Calculated properties

formula, symmetry, system, method, result
gamma-CuTi-type AgTi, -, -, DFT-r2SCAN, mean density of states in a window of roughly ±0.4 eV centred on E_F 0.470 states/eV per atom
CaBi2, Cmcm, "(001) surface, 11.3 Å film", revPBE+D3(BJ), E_surf 0.96 J/m^2